We ran DFT (PBEsol) on Ti2TaCo (Ama2) (on the lattice of Ti2TaIr) and found that its density of states within about 0.2 eV of the Fermi energy is 1.247 states/eV per atom.
When epsilon-tricobalt nitride (non-spin-polarized) is calculated with v2-sregTM, the density of states within about 0.2 eV of the Fermi energy is 1.714 states/eV per atom.
When Sc2InO (R-3m) is calculated with DFT (PBEsol), the density of states within about 0.2 eV of the Fermi energy is 0.294 states/eV per atom, the average Fermi velocity is 5.066 10⁵ m/s, the Voigt–Reuss–Hill shear modulus is 71.20 GPa, the isotropic Young's modulus in the Voigt–Reuss–Hill (VRH) scheme is 175.3 GPa, the elastic stiffness coefficient c11 is 209.6 GPa and the elastic stiffness coefficient c12 is 53.70 GPa.
We ran r2SCAN meta-GGA on Sn₄Ag₃MgBa₂ (No. 115) and found that its density of states within about 0.2 eV of the Fermi energy is 0.430 states/eV per atom.
When FeB-type manganese monoboride (No. 62) (under biaxial strain of +1.5% in the (010) plane) is calculated with LDA (VWN), the density of states within about 0.2 eV of the Fermi energy is 0.680 states/eV per atom, the spin polarization near the Fermi level is 40.16 % and the maximum atom-resolved spin moment is 1.860 Bohr magnetons.
When BiCu₃ (No. 139) is calculated with DFT (PBEsol), the density of states within about 0.2 eV of the Fermi energy is 0.333 states/eV per atom and the average Fermi velocity is 8.894 10⁵ m/s.
When ZnAu₆La₂ (No. 164) is calculated with r2SCAN meta-GGA, the density of states within about 0.2 eV of the Fermi energy is 0.390 states/eV per atom.
When TiMoCN (R3m) is calculated with DFT (PBEsol), the density of states within about 0.2 eV of the Fermi energy is 0.386 states/eV per atom and the average Fermi velocity is 5.271 10⁵ m/s.
When AgPd₂RhMg₄ (No. 166) is calculated with vdW-DF3-opt2, the density of states within about 0.2 eV of the Fermi energy is 0.418 states/eV per atom.
When CoGaAl (P42/mmc) (+1% uniaxial strain along [001]) is calculated with HSE06 hybrid DFT, the density of states within about 0.2 eV of the Fermi energy is 0.319 states/eV per atom.
We ran r2SCAN meta-GGA on Al₄PtSc₂Ge₂ (No. 139) and found that its density of states within about 0.2 eV of the Fermi energy is 0.350 states/eV per atom.
When Pt₂Co₄Fe₂Mn (No. 156) is calculated with HSE06 hybrid DFT (remark: doubtful: the cells may be in different spin or electronic states, so their differences needn't come from the stated change), the density of states within about 0.2 eV of the Fermi energy is 0.325 states/eV per atom, the spin polarization near the Fermi level is -23.56 % and the maximum atom-resolved spin moment is 3.667 Bohr magnetons.
When Ni₄Co₂FeMn (No. 25) (fixed MnFePd₂Ni₄ cell) is calculated with DFT (PBEsol), the density of states within about 0.2 eV of the Fermi energy is 0.949 states/eV per atom, the spin polarization near the Fermi level is -46.14 % and the maximum atom-resolved spin moment is 3.379 Bohr magnetons.
We ran r2SCAN meta-GGA on Ni₂MoCrTi₄ (No. 123) (remark: doubtful: the cells may be in different spin or electronic states, so their differences needn't come from the stated change) and found that its density of states within about 0.2 eV of the Fermi energy is 0.877 states/eV per atom, its Voigt–Reuss–Hill shear modulus is 56.84 GPa, its isotropic Young's modulus in the Voigt–Reuss–Hill (VRH) scheme is 153.6 GPa, its elastic stiffness coefficient c11 is 255.2 GPa, its elastic stiffness coefficient c12 is 158.8 GPa and its elastic stiffness coefficient c13 is 109.2 GPa.
When AlZr₃O (No. 63) (under biaxial strain of +1.5% in the (001) plane) is calculated with HSE12, the density of states within about 0.2 eV of the Fermi energy is 0.375 states/eV per atom, the E(ε) − E(0) is 6.189 meV per atom and the mean in-plane normal stress in the tension-positive convention is 3.800 GPa.
When PbMoTiC (No. 186) is calculated with r2SCAN+SOC, the density of states within about 0.2 eV of the Fermi energy is 0.372 states/eV per atom.
We ran r2SCAN meta-GGA on IrPd₃ (No. 194) and found that its density of states within about 0.2 eV of the Fermi energy is 1.758 states/eV per atom.
When Pt2Si (I4/mmm) is calculated with TPSS, the density of states within about 0.2 eV of the Fermi energy is 0.251 states/eV per atom and the average Fermi velocity is 10.45 10⁵ m/s.
We ran OFR2 on CoPt₄Fe₅ (No. 123) and found that its density of states within about 0.2 eV of the Fermi energy is 0.651 states/eV per atom, its spin polarization near the Fermi level is -48.88 % and its maximum atom-resolved spin moment is 3.075 Bohr magnetons.
When CaLaCo2Si4 (Amm2) is calculated with r2SCAN+rVV10, the density of states within about 0.2 eV of the Fermi energy is 0.569 states/eV per atom.
When MoTiCSi (R3m) (at 3 GPa) is calculated with r2SCAN meta-GGA, the density of states within about 0.2 eV of the Fermi energy is 0.740 states/eV per atom and the average Fermi velocity is 3.560 10⁵ m/s.
When LaMnAl6 (P4/mmm) (on the lattice of SrMnAl6) is calculated with r2SCAN meta-GGA, the density of states within about 0.2 eV of the Fermi energy is 0.324 states/eV per atom, the spin polarization near the Fermi level is -31.73 %, the maximum atom-resolved spin moment is 3.134 Bohr magnetons and the atomic orbital magnetic moment (most magnetic element) is 0.006 Bohr magnetons.
When C54 titanium disilicide (No. 70) (under +0.75% shear between [100] and [001]) is calculated with r2SCAN meta-GGA, the density of states within about 0.2 eV of the Fermi energy is 0.344 states/eV per atom, the E(ε) − E(0) is 0.312 meV per atom and the shear stress σs is 0.916 GPa.
When MnTiTe₄ (No. 164) (under biaxial strain of +1.5% in the (0001) plane) is calculated with r2SCAN+rVV10, the density of states within about 0.2 eV of the Fermi energy is 0.504 states/eV per atom, the spin polarization near the Fermi level is 57.32 %, the maximum atom-resolved spin moment is 3.601 Bohr magnetons, the E(ε) − E(0) is 2.967 meV per atom and the mean in-plane normal stress in the tension-positive convention is 1.133 GPa.